DFT results

electron-impact dissociative attachment of MoH2Cl3 gas forming MoH2Cl2 and Cl⁻
functional: r2SCAN-D4//ωB97X-D3(BJ)
remark: not checked against measurements
thermodynamic threshold (T = 0 K): -0.19 eV

SiCl3⁺ + OAc⁻ channel in the electron-impact ion-pair dissociation of gas-phase SiCl3(OAc)
functional: B2GP-PLYP-D3(BJ)//ωB97X-D3(BJ)
remark: not checked against measurements
thermodynamic threshold (T = 0 K): 9.61 eV

the gas-phase ion-pair formation e⁻ + AlMe3(CO) → AlMe3⁻ + CO⁺ + e⁻
functional: B2GP-PLYP-D3(BJ)//ωB97X-D3(BJ)
remark: not checked against measurements
thermodynamic threshold (T = 0 K): 14.43 eV

dissociative (e,2e) ionization of gas-phase CoI(CO)2 to CO⁺ and neutral CoI(CO)
functional: PBE0-D3(BJ)//ωB97X-D3(BJ)
remark: not checked against measurements
thermodynamic threshold (T = 0 K): 15.02 eV

gas-phase reaction e + RhOI → RhO + I⁺ + 2e
functional: CCSD(T)//ωB97X-D3(BJ)
remark: not checked against measurements; some of this molecule's thresholds have a large triples correction; includes a large, rough spin-orbit shift
thermodynamic threshold (T = 0 K): 12.58 eV

the gas-phase ion-pair formation e⁻ + PH2(OH) → PH(OH)⁺ + H⁻ + e⁻
functional: ωB97M-V//ωB97X-D3(BJ)
remark: not checked against measurements
thermodynamic threshold (T = 0 K): 10.69 eV

gas-phase DEA channel Mo(CO)(PH3) + e⁻ → Mo(CO)⁻ + PH3
functional: r2SCAN-D4//ωB97X-D3(BJ)
remark: not checked against measurements; a ground state's spin is unsure; the neutral has a lower form
thermodynamic threshold (T = 0 K): 0.39 eV

gas-phase dissociative electron attachment e⁻ + Al(iPr)2 → Al(iPr) + iPr⁻
functional: r2SCAN-D4//ωB97X-D3(BJ)
remark: not checked against measurements
thermodynamic threshold (T = 0 K): 1.95 eV

the gas-phase dissociative ionization e⁻ + MgCl(NHMe) → Mg(NHMe)⁺ + Cl + 2 e⁻
functional: ωB97M-V//ωB97X-D3(BJ)
remark: not checked against measurements
thermodynamic threshold (T = 0 K): 11.84 eV

gas-phase dissociative electron attachment e⁻ + mmp → Me2CO + CH2OMe⁻ (rearranged), parent molecule: 1-methoxy-2-methyl-2-propoxyl radical
functional: ωB97M-V//ωB97X-D3(BJ)
remark: not checked against measurements
thermodynamic threshold (T = 0 K): -1.80 eV

gas-phase DEA channel W(OH)4 + e⁻ → W(OH)3⁻ + OH
functional: CCSD(T)//ωB97X-D3(BJ)
remark: not checked against measurements
thermodynamic threshold (T = 0 K): 3.44 eV

the gas-phase ion-pair formation e⁻ + SiCpH3 → SiCpH2⁺ + H⁻ + e⁻
functional: r2SCAN-D4//ωB97X-D3(BJ)
remark: not checked against measurements
thermodynamic threshold (T = 0 K): 9.17 eV

electron-impact cracking of GaH2(NH3) gas to GaH(NH3)⁺ + H + 2e⁻
functional: r2SCAN-D4//ωB97X-D3(BJ)
remark: not checked against measurements
thermodynamic threshold (T = 0 K): 9.00 eV

gas-phase dissociative ionization e⁻ + MnCp(NH2) → Mn(NH2)⁺ + Cp + 2 e⁻
functional: ωB97M-V//ωB97X-D3(BJ)
remark: not checked against measurements
thermodynamic threshold (T = 0 K): 10.44 eV

gas-phase DEA channel TaCl5(C2H4) + e⁻ → TaCl5⁻ + C2H4
functional: r2SCAN-D4//ωB97X-D3(BJ)
remark: not checked against measurements
thermodynamic threshold (T = 0 K): -2.08 eV

gas-phase ion-pair formation e⁻ + BF3(NCMe) → BF3⁻ + MeCN⁺ + e⁻, NCMe: acetonitrile
functional: CCSD(T)//ωB97X-D3(BJ)
remark: not checked against measurements
thermodynamic threshold (T = 0 K): 13.07 eV